Crystal	Symmetry	Case	Functional	Remark	¹³C isotropic hyperfine parameter a_iso [MHz]	¹³C anisotropic hyperfine parameter b (A∥ = a + 2b) [MHz]	Atomic spin population (Voronoi partitioning) [electrons]
3C-SiC	-	C-site B, 3C polytype, charge 0, spin 1/2, about C1 symmetry, nucleus: C with 4 Si at 1.88 to 1.91 Å, 3.04 Å from the atom with the most spin	PBEsol on HSE06 geometries	-	7.15	5.47	0.051
C	Fd-3m	substitutional Mg dopant, charge -1, spin 1/2, about C3v symmetry, nucleus: C with 4 C at 1.52 to 1.55 Å, 2.29 Å from the atom with the most spin, mean of 3 alike	PBEsol on HSE06 geometries	not a gapped ground state in this method	20.6	3.52	0.027